Computed values

r2SCAN meta-GGA run on (31-2)-oriented Dy10TiSi9O34 surface (space group Cm) (remark: may be polar) finished: surface energy γ = 1.4 J/m2
r2SCAN meta-GGA run on (013)-oriented TaMnSi surface (space group Pnma) finished: surface energy γ = 2.6 J/m2
r2SCAN meta-GGA run on half-Heusler ZrIrSb finished: formation energy from the elements = -1.1 eV/atom
r2SCAN meta-GGA run on BaSrMgWO6 (space group F-43m) finished: volume = 13 Å³ per atom
r2SCAN meta-GGA run on MnBe2P2 (space group P-4m2) finished: volume = 15 Å³ per atom
r2SCAN meta-GGA run on Zn2SiS4 (space group I-4) finished: calculated density = 3.21 g/cm3, cohesion energy = 3.56 eV/atom
r2SCAN meta-GGA run on Co2Ni (space group Pnma) finished: calculated density = 9.19 g/cm3, decomposition energy ΔE_d (compound minus competing phases) = 22 meV per atom, cohesion energy = 4.67 eV/atom, Fermi-level density of states = 0.83 per eV per atom
HSE06 hybrid DFT run on FeGaO3 (space group R-3) finished: calculated energy band gap = 3.4 eV [observed: FeGaO3 (Pna21): band gap = 2.7 eV (approximate value, photocatalyst sample)]
HSE06 hybrid DFT run on Ca2MnIn2As2Te2 (space group P6_3/mmc) finished: calculated energy band gap = 1.1 eV
rev-vdW-DF2 run on Ta7PdTe (space group P4/nmm) finished: volume = 19 Å³ per atom
r2SCAN meta-GGA run on Zr3SnO8 (space group P-4m2) finished: elastic shear modulus = 30 GPa, Young's modulus = 86 GPa
r2SCAN+U, scaled to measurement run on Mg2Al2Te2Se3 (space group P-3m1) finished: Mn²⁺ emission energy (r2SCAN+U) = 1.82 eV